Crystal & Symmetry & Case & Theory & Remark & Defect formation energy E^f for a mid-gap Fermi level [eV] \\
\hline
Pb$_2$(BO$_3$)Br & P321 & Si substituting for B, in the growth that favours it most & r2SCAN with HSE06 band edges & - & 1.42 \\
CaTi2O4-type magnesium aluminium oxide & - & Al self-interstitial, in the growth that favours it most & r2SCAN with HSE06 band edges & further charges may be stable & 4.26 \\
Mg2ZnSeS2 & Cmc21 & S on Se's site, in the growth that favours it most & r2SCAN with HSE06 band edges & - & -0.03 \\
ordered InAs$_{0.25}$P$_{0.75}$ & P$\bar{4}$3m & As-site vacancy, in the growth that favours it most & r2SCAN+rVV10 with HSE06 band edges & further charges may be stable & 2.07 \\
Ca$_3$Ga$_2$P$_4$ & C2/c & La substituting for Ca, site 8f at 0.12 0.37 0.98, in the growth that favours it most & r2SCAN with HSE06 band edges & - & 0.88 \\
Mg2CdSeS2 & Cmc21 & interstitial H, in the growth that favours it most & r2SCAN+rVV10 with HSE06 band edges & - & 1.72 \\
dilead trioxide & R$\bar{3}$ & F substituting for O, in equilibrium with the phases into which the crystal would decompose & r2SCAN+rVV10 with HSE06 band edges & further charges may be stable & 0.67 \\
Sr3P14 & P21/c & interstitial H, in the growth that favours it most & r2SCAN with HSE06 band edges & - & 1.22 \\
ordered Mg$_{0.25}$Cd$_{0.75}$Te & P$\bar{4}$3m & Mg-on-Cd antisite defect, in the growth that favours it most & r2SCAN+rVV10 with HSE06 band edges & - & 0.01 \\
Cu2MgSiS4 & Pmn21 & P on Si's site, in the growth that favours it most & r2SCAN with HSE06 band edges & - & 2.17 \\
CaSc$_2$TiO$_6$ & R3 & Zr substituting for Sc, site 3a at 0 0 0.22, in the growth that favours it most & r2SCAN with HSE06 band edges & further charges may be stable & -1.59 \\
scheelite-type lanthanum orthoarsenate & - & Si substituting for As, in the growth that favours it most & r2SCAN with HSE06 band edges & - & 0.06 \\